Simulation summary

According to r2SCAN + SOC, Li2AgCuS2 (lithium silver copper sulfide) in Ibam, No. 72 has a spin splitting of the valence band of 0.00 meV, a spin-splitting coefficient αVB of 0.00 eV Å, a conduction-band spin splitting Δc of 0.00 meV and a spin-splitting strength α in the conduction band of 0.00 eV Å. According to r²SCAN, intermetallic V2WIr5 in Pbam, No. 55 has a mean net atomic charge of V from Bader analysis of 1.31 e, a mean net atomic charge of W from Bader analysis of 0.82 e and a mean net atomic charge of Ir from Bader analysis of -0.69 e. According to r2SCAN+U, AgPuRuO6 (silver plutonium ruthenium oxide) in C2/c, No. 15 has a Ru 4d PDOS per atom integrated over occupied states of 5.6, a ruthenium 4d band centre (filled states only, valence band top at zero) of -4.41 eV, an O 2p PDOS per atom integrated over occupied states of 4.7 and an oxygen 2p band centre (filled states only, valence band top at zero) of -3.51 eV. According to r²SCAN, SrB4O7 in Pmn2_1, No. 31 has an electron effective mass me* along the a direction of 1.2 m0, an electron effective mass along the c axis of 1.4 m0 and an electron effective mass along [010] of 2.1 m0. At the r²SCAN level, intermetallic V3CrMn in Cmcm, No. 63 shows a formation energy per atom of -0.09 eV atom⁻¹. At the r²SCAN level, NaAmNb4O12 (sodium americium niobium oxide) in I4/mmm, No. 139 shows an Am 6d PDOS per atom integrated over occupied states of 1.0, an americium 6d band centre (filled states only, valence band top at zero) of -4.38 eV, an Am 5f PDOS per atom integrated over occupied states of 6.2, an americium 5f band centre (filled states only, valence band top at zero) of -0.91 eV, a Nb 4d PDOS per atom integrated over occupied states of 2.4 and a niobium 4d band centre (filled states only, valence band top at zero) of -5.25 eV. At the r²SCAN level, NiUS3 (nickel uranium sulfide) in Pnma, No. 62 shows an average volume per atom of 18.6 A^3/atom. At the r²SCAN level, intermetallic BaCaRhIn2 in P4/mmm, No. 123 shows a formation energy per atom of -0.52 eV atom⁻¹. At the r²SCAN level, ZrFe in Pm-3m (remark: metallic, and in good metals electrons carry most of the heat) shows a K/G of 2.18, a vl of 5.11 km s⁻¹, a speed of sound (transverse waves) of 2.73 km s⁻¹, a mean sound speed of 3.04 km s⁻¹, a θ_Debye of 359 K and a κ_min of 0.92 W/m·K. According to r²SCAN, Ag2AuSb in P4/mmm has a bare plasma frequency ωpl of 7.49 eV, a Fermi-surface rms average of vF of 11.9 ×10⁵ m/s, a ρλ of 10.7 ×10⁻¹⁶ Ω m², a lowest plasma frequency ωp of 6.91 eV, a maximum plasma energy ħω_p of 7.77 eV and a ρ × λ (best axis) of 10.2 ×10⁻¹⁶ Ω m². According to r²SCAN, MnAuAl2 in P4/mmm has a Mn-projected spin moment magnitude from a calculation with spin-orbit coupling of 3.10 μB. According to r²SCAN, CsSi3O7H in P2_12_12_1, No. 19 has an energy above the ground-state hull of 0.0 meV/atom, a cohesive energy of 5.77 eV atom⁻¹ and a crystal density of 3.04 g cm⁻³. According to r²SCAN, intermetallic YbPdSn in Pnma, No. 62 has an average volume per atom of 22.0 A^3/atom. According to r²SCAN, intermetallic Sr2Ir2GaSn3 in Cm, No. 8 has a minimum iridium–gallium bond distance d_min of 2.59 Å, a minimum iridium–tin bond distance d_min of 2.69 Å and a minimum strontium–iridium bond distance d_min of 3.14 Å. According to r2SCAN+rVV10 shifted to the HSE06 gap, Al2Te2IBr in Cm has a n∞ of 2.21, a high-frequency dielectric constant ε∞ of 4.88, a refractive index n (λ = 589 nm) of 2.32, a birefringence Δn at long wavelengths of 0.094, a birefringence Δn at 589 nm of 0.136 and a νd of 15. According to r²SCAN, YLaO2Te in I4mm, No. 107 has a K/G of 2.37, a vl of 4.45 km s⁻¹, a speed of sound (transverse waves) of 2.31 km s⁻¹, a mean sound speed of 2.59 km s⁻¹, a θ_Debye of 280 K and a κ_min of 0.67 W/m·K. According to r²SCAN, intermetallic Ti2Pd2Zn in P4/mbm, No. 127 has a g(EF) of 0.52 per eV per atom. According to r2SCAN+U, Na2Ti3Cl8 (sodium titanium chloride) in C2/m, No. 12 has an onset of opposite-spin states below the top of the valence band of 0.10 eV and a CBM offset between the two spin channels of 0.07 eV. At the r²SCAN level, intermetallic Ca2Ag3Au in Cm, No. 8 shows an Ag–Ag nearest-neighbor distance of 2.73 Å, a minimum silver–gold bond distance d_min of 2.73 Å, a minimum calcium–gold bond distance d_min of 3.14 Å and a minimum calcium–silver bond distance d_min of 3.16 Å. At the r2SCAN+rVV10 level, RbNaCe2S4 (rubidium sodium cerium sulfide) in Imma, No. 74 shows an effective mass of electrons of 0.99 m0. According to r²SCAN, CaCuP4O12 in C2/c has an energy above the ground-state hull of 12 meV/atom, a cohesive energy of 5.31 eV atom⁻¹ and a crystal density of 3.06 g cm⁻³. According to r²SCAN, AuZr3CN in P-3m1, No. 164 has a density of states at the Fermi level with spin-orbit coupling of 0.32 per eV per atom. According to r2SCAN+rVV10, AuBa6As2N in P2_1/c, No. 14 has a bare plasma frequency ωpl of 0.70 eV, a Fermi-surface rms average of vF of 1.97 ×10⁵ m/s, a ρλ of 207 ×10⁻¹⁶ Ω m², a lowest plasma frequency ωp of 0.42 eV, a maximum plasma energy ħω_p of 0.98 eV and a ρ × λ (best axis) of 112 ×10⁻¹⁶ Ω m². At the r²SCAN level, HgNaAsO4 in Cmcm, No. 63 shows an electric field gradient Vzz at Na of -0.60 ×10²¹ V/m², an asymmetry parameter η of the Na EFG tensor of 0.91, a magnitude of e²qQ/h at the Na site of 1.52 MHz, a highest zero-field quadrupole resonance frequency of the Na nuclei of 0.858 MHz, an electric field gradient Vzz at As of -5.75 ×10²¹ V/m² and an asymmetry parameter η of the As EFG tensor of 0.97.